Simulation summary

At the AMSET without the carriers' screening of phonons (r2SCAN's bands fitted to HSE06's, with spin-orbit coupling) level, KBaBiUO7 (Ama2) shows a polar optical phonon (POP) fraction of intrinsic electron scattering at 900 K of 99 %, a thermoelectric power factor (PF) anisotropy ratio, best/worst axis, with electron doping optimised for the best axis (AMSET, T = 900 K) of 3.6, a (S²σ)_max along the best-performing axis (n-type, T = 900 K, AMSET) of 2.0 μW/(cm K²), an n-type electrical conductivity from AMSET at a carrier density of 10¹⁹ cm⁻³ and T = 900 K of 2 S/cm and an electron mobility at n = 10¹⁹ cm⁻³ and 900 K (AMSET) of 1 cm2/V·s. At the MPB, on r2SCAN+rVV10 with the gap of G₀W₀@r2SCAN level, wurtzite BeS (P6_3mc) (gap: G0W0) shows a shortest anomalous-dispersion wavelength λ_min of a waveguide of 521 nm. At the DFT (r2SCAN) level, β-LiPb (Pm-3m) shows a median-to-maximum ratio of the plasma frequencies along the three principal axes of 1, a solar absorptivity of a planar surface of 5 %, a light transmittance τ_v of a layer of thickness 10 nm under daylight illumination of 44 %, a −ε_1/ε_2 at 633 nm of 11.92, an optical reflectivity at a wavelength of 633 nm of 97 % and a polarization contrast in reflectance at 633 nm of 0 points. According to DFT-PBEsol, ZrPtSn (F-43m) has an atomic volume of 21.2 Å³ per atom.